Within HSE06 on r2SCAN+rVV10 geometries, tetragonal P42/nmc HfO2 with Si substituting 6.25% of the cations (εxx = εyy = 0% referred to the polar phase's (111) plane, this phase's own lowest-energy orientation, one SQS realization, Hf30Si2O64) (remark: the same calculation in r2SCAN+rVV10 missed its lab check; the tetragonal cell is distorted, and is tetragonal only on average) is found to have an energy relative to the polar orthorhombic Pca2_1 film of -18.9 meV per formula unit.
Within DD-r2SCAN, a substitutional selenium impurity at the oxygen site in m-hafnium(IV) oxide (3-fold Hf-coordinated O site, mean distance 2.08 Å, total magnetic moment 0 μB for q = +2 and 1 μB for q = +1) (remark: it has rearranged away from the named sites; a lower electronic state was found; one charge is never the lowest (negative U); such barriers missed their lab check, and real ones can be far lower) is found to have a Marcus electron-capture barrier, q = +2 of 0.30 eV.
Ge_{i} migration in indium gallium zinc oxide (#10) (with its cations ordered, path: the lowest for long-range travel along one line, charge +2) was studied in DFT-PBEsol (remark: not checked against measurements), where its migration energy equals 1.59 eV.
Ir(CH2CHCH2)* + O* → Ir* + CH2CH(CH2)O* on Ir(111) was studied in r2SCAN+rVV10//rev-vdW-DF2 (remark: this method puts whole depositions too far uphill), where its surface reaction energy ΔE, each adsorbate in its own cell equals 1.02 eV.
The reaction Ru(C6H6)(chd) → RuC12H14(H)* (in which its Ru-C bond parts, with what it took from the surface in brackets; Ru(C6H6)(chd) = (benzene)(1,3-cyclohexadiene)ruthenium) on dimerized Si(100)-(2×1) surface saturated with one H atom per dimer atom (slab cell with a surface area of 1.18 nm²) was studied in optB88-vdW//r2SCAN+rVV10 (remark: r2SCAN+rVV10 missed its lab check on barriers; a lower path may exist), where its activation barrier from the adsorbed state equals 1.27 eV and its apparent barrier (transition state vs. separated reactants) equals 0.53 eV.
Within LAK, L12 Al3Zr (Pm-3m) (remark: not checked against measurements) is found to have an AFS (sum of spin-up and spin-down) of 31.3 Å⁻², a Fermi velocity averaged over the Fermi surface of 9.38 ×10⁵ m/s and a N(EF) of 0.397 states/(eV atom).
an O vacancy holding one H in amorphous In-Zn oxide (In:Zn = 1:2) was studied in hybrid DFT (HSE06) (remark: a learned potential made the glass; not checked against measurements; in r2SCAN it would probably ionise first at some sites), where its site-to-site spread (SD) of the lowest single-jump barrier, metal-site H to OH, q = +1 equals 0.47 eV and its site-to-site variation (standard deviation) of the lowest single-step migration energy, H moving among metals at charge +1 equals 0.70 eV.
Within a collision-limit estimate on PBE0-D3(BJ), the gas-phase reaction CuCp(C2Me2) → CuCp + butyne (C2Me2: 2-butyne, butyne: 2-butyne) (remark: not checked against measurements) is found to have a log10 of the upper-bound first-order rate constant (s⁻¹) in the high-pressure limit at 200 °C of -1.9, a log10 of the upper-bound first-order rate constant (s⁻¹) in the high-pressure limit at 300 °C of 1.4 and a log10 of the upper-bound first-order rate constant (s⁻¹) in the high-pressure limit at 400 °C of 3.7.
Within rev-vdW-DF2, the elementary step Al(CH3)2BrCl* + * → Al(CH3)2Br* + Cl* on Al3Ta(110) with Al termination (remark: this method missed its lab check; an earlier saddle may be higher) is found to have an energy barrier for the surface reaction from the adsorbed initial state of 0.56 eV.
the surface formed by adsorbing HF on bare AlN(10-10) at an areal density of 9.7 nm⁻² (A = 0.93 nm² per surface cell) was studied in r2SCAN+rVV10 (remark: a rebuilt layer, which a real surface needn't reach), where its mean net atomic charge (Bader) before modification, surface Al that gains 1 added F neighbors equals 2.44 e, its final-state mean Bader charge of surface aluminum bonded to 1 added F equals 2.53 e, its pre-modification average Al–N back-bond distance (bonds that remain unbroken) at surface Al sites that bind 1 added F equals 1.828 Å and its average length of the unbroken Al–N back bonds after surface modification, for surface Al atoms with 1 added F attached equals 1.869 Å.
wurtzite ZnO with Mg on 16.7% of the cation sites ((0001) film at -1% biaxial strain, one quasi-random Zn40Mg8O48 cell, single domain) was studied in DFT (r2SCAN) (remark: the same calculation in r2SCAN+rVV10 missed its lab check), where its d33,f along the film normal equals 5.12 pm/V.
Within r2SCAN+rVV10, an inhibitor layer of butylphosphonic acid (bound by BuPO3H2 → PC4H10O3* + ½ H2) on clean Ru(0001) (slab cell with a surface area of 1.57 nm²) (remark: this method missed its lab check on layers' densities and losses) is found to have a reaction energy per additional molecule on increasing the coverage from 0 to 0.6 nm⁻² of -2.27 eV, a reaction energy per additional molecule on increasing the coverage from 0.6 to 1.3 nm⁻² of -2.93 eV, a reaction energy per additional molecule on increasing the coverage from 1.3 to 1.9 nm⁻² of -2.78 eV, a reaction energy per additional molecule on increasing the coverage from 1.9 to 2.5 nm⁻² of -2.30 eV, a reaction energy per additional molecule on increasing the coverage from 2.5 to 3.2 nm⁻² of -2.65 eV and a reaction energy per additional molecule on increasing the coverage from 3.2 to 3.8 nm⁻² of -2.69 eV.
Within PBE0-D3(BJ)//ωB97X-D3(BJ), the gas-phase dissociative electron attachment e⁻ + Hf(CH2tBu)Cl3 → HfCl3⁻ + CH2tBu (remark: not checked against measurements) is found to have a minimum energy thermochemically required for the reaction at 0 K of 2.00 eV.
Within ωB97M-V//ωB97X-D3(BJ), gaseous FeOF2 (name: difluorooxoiron) (remark: spin-contaminated) is found to have an O 2p contribution to the hole orbital after ionisation without geometry relaxation of 86 %, a Fe 3d contribution to the hole orbital after ionisation without geometry relaxation of 9 %, a F 2p contribution to the hole orbital after ionisation without geometry relaxation of 4 % and a root-mean-square orbital radius r_rms of the electron removed by vertical ionization of 1.0 Å.
Si(CH3)2(CHCH2)* → Si(CH3)2* + CH2CH* on Cu(111) was studied in optB88-vdW//rev-vdW-DF2 (remark: the same calculation in rev-vdW-DF2 missed its lab check), where its energy barrier for the surface reaction from the adsorbed initial state equals 0.98 eV.
Within optB88-vdW//rev-vdW-DF2, the elementary step RhCl(PF3)2* → Rh(PF3)2* + Cl* on NH-covered Rh(111) with 5.7 preadsorbed NH per nm² (lateral cell area: 1.57 nm²) (remark: the same calculation in rev-vdW-DF2 missed its lab check on clean surfaces' barriers) is found to have an energy barrier for the surface reaction from the adsorbed initial state of 0.41 eV, an apparent activation energy relative to the gas-phase reactant of -2.82 eV and a ΔΔE_TS (covered − clean, each vs. gas phase) of 0.52 eV.
Within RPBE + transition-state theory with r2SCAN vibrations, Al3Ni (#62) (Ni-rich by 0.2 at.%) (remark: the same calculation in r2SCAN missed its lab check on diffusion in compounds; leaves out a mechanism that could be faster; a lower path may exist) is found to have an Arrhenius activation energy of the a-axis mass-transport diffusion coefficient of complete formula units (not a tracer coefficient) at 300 °C of 1.61 eV, a base-10 logarithm of the formula-unit diffusion coefficient for net, non-tracer transport parallel to a, in cm²/s, at 100 °C of -24.2, a base-10 logarithm of the formula-unit diffusion coefficient for net, non-tracer transport parallel to a, in cm²/s, at 300 °C of -16.6 and a base-10 logarithm of the formula-unit diffusion coefficient for net, non-tracer transport parallel to a, in cm²/s, at 400 °C of -14.5.
Within PBE0-D3(BJ)/SMD//B3LYP-D4 with no outer waters, the aqueous equilibrium [Sc(HO2)2(H2O)4]⁺ + HO2⁻ ⇌ [Sc(HO2)3(H2O)3] + H2O (ligand, in any protonation state: peroxide) (remark: the same calculation in ωB97M-V/SMD missed its lab check; the method's mean absolute error on like measurements is 8.8 log units) is found to have a log10 of the stability constant at 25 °C of 10.6.
gaseous GeF4(NHMe2) (name: (dimethylamine)tetrafluorogermanium) was studied in ωB97X-D3(BJ), where its ZPE equals 2.919 eV.
Within transition-state theory on r2SCAN+rVV10, MoO2Cl2 adsorbed on a full inhibitor layer of phenol (bound by phenol → C6H5O* + ½ H2; 2.6 per nm²), less one molecule per cell, on bare Mo(110) (1.54 nm² cell) (remark: not checked against measurements; with estimated vibrations) is found to have a kB T² d ln k_des/dT for molecular desorption at 400 °C of 5.02 eV, a log10(A_des / s⁻¹) for molecular desorption at 400 °C of 18.2, a 250 °C rate constant for desorption as the intact molecule, as log10(k/s⁻¹) of -30.2, a 400 °C rate constant for desorption as the intact molecule, as log10(k/s⁻¹) of -19.4 and a 550 °C rate constant for desorption as the intact molecule, as log10(k/s⁻¹) of -12.6.
Within PBE0-D3(BJ)//ωB97X-D3(BJ), IrH(CO)4 + HCl → IrCl(CO)4 + H2 (gas-phase protonolysis) (remark: the same calculation in ωB97M-V missed its lab check on transition metals' reaction enthalpies) is found to have an enthalpy of reaction at 298 K of 21.5 kJ mol⁻¹.
solid Ni(C8H16N3S2)2 (C8H16N3S2 has SMILES CCN(CC)C([S-])=NC(=S)N(C)C) (molecular crystal, space group P21/c, Z = 2 in the primitive cell) was studied in r2SCAN+rVV10//rev-vdW-DF2 (remark: the same calculation in rev-vdW-DF2 missed its lab check on differences between like compounds), where its sublimation energy excluding zero-point and thermal contributions equals 231.0 kJ mol⁻¹ and its sublimation enthalpy at 298 K, estimated as the static lattice energy magnitude minus 2RT equals 226.0 kJ mol⁻¹.
an unsupported (110) nanosheet of 10 cation layers taken from cubic rock-salt MgO (Fm-3m) (2×2 surface unit cell, area 50 Å², HCl adsorbed on both sides, 2 on each) was studied in r2SCAN+rVV10 (remark: not checked against measurements), where its average bond length d_avg of surface Cl coordinated to 2 metal atoms equals 2.40 Å, its average Bader charge of 2-fold coordinated surface Cl equals -0.82 e, its average bond length d_avg of surface O coordinated to 4 metal atoms equals 1.95 Å, its average Bader charge of 4-fold coordinated surface O equals -1.62 e, its ⟨M–OH⟩ bond length for surface OH shared by 4 metal centers equals 2.16 Å and its average Bader charge on surface OH groups coordinated to 4 metal atoms equals -0.88 e.
Within PBE0-D3(BJ)//ωB97X-D3(BJ), the gas-phase dissociation InMe2(SiMe3) → InMe(SiMe3) + CH3 (remark: not checked against measurements) is found to have a bond dissociation energy (BDE) at 0 K of 2.55 eV.